r²SCAN+rVV10 gives Sr2ThSi2O8 [R-3m] a net magnetic moment of 0.00 μB/atom. DFT-PBEsol predicts that TaGeAs [P4/nmm] has a net magnetic moment of 0.00 μB/atom. DFT-r2SCAN gives filled skutterudite BaRu4P12 a net magnetic moment of 0.00 μB/atom. DFT-r2SCAN gives Li2BaW2O8 [No. 14] a net magnetic moment of 0.00 μB/atom. DFT-r2SCAN gives HfTi2B6 [No. 191] a net magnetic moment of 0.00 μB/atom. DFT-r2SCAN predicts that CsNa4Ba [No. 216] has a net magnetic moment of 0.00 μB/atom. DFT-r2SCAN gives LiBe2AlGe4S8Cl8 [No. 5] a net magnetic moment of 0.00 μB/atom. DFT-r2SCAN gives CuBS2 [Pca21] a net magnetic moment of 0.00 μB/atom.